Simulation summary

formula, symmetry, case, functional, result
cubic AlRhTiMg, "F4̄3m, No. 216", -, DFT-r2SCAN, mass per unit volume 5.561 g/cc; average nearest-neighbor distance 2.696 Å; lattice constant a 6.226 Å; Al-site bond length averaged over the 8 nearest neighbours 2.696 Å
rhombohedral SrLi₄As₂, "R3̄m, No. 166", -, r2SCANh, calculated band gap E_g 1.71 eV
tetragonal Co₃Fe₂Mn, "P4/mmm, No. 123", -1.2% biaxial strain in the (110) plane, DFT-r2SCAN, net spin moment 2.33 μB per atom
ZnHfN2, I-42d, +2.4% biaxial strain in the (001) plane, r2SCAN+D3(BJ), total (electronic + ionic) dielectric constant 11.5
hexagonal AgY₂RbS₄, "P6̄m2, No. 187", -, DFT-PBEsol, direction-averaged hole mass m_h (harmonic mean) 1.479 m0
monoclinic V₂WC₃, "Cm, No. 8", -, DFT-PBEsol, K_0 333 GPa
Ba2MgCdAu4Zn4, C2/m, on the lattice of Ba2MgInAu4Zn4, DFT-r2SCAN, average nearest-neighbor distance 2.813 Å; Cd-site bond length averaged over the 12 nearest neighbours 2.974 Å
orthorhombic ZnMg₃RbPAs₂, "Pmm2, No. 25", -, DFT-HSE06, heat of formation -0.67 eV atom⁻¹